DFT results

With PBEsol, we obtain for a neutral missing N atom (V_{N}) in willemite-II Si₃N₄ (space group I4̄3d) (28-atom host supercell) a mean outward relaxation of the nearest neighbours around the defect of -0.068 Å and a largest displacement of a host atom of 0.079 Å.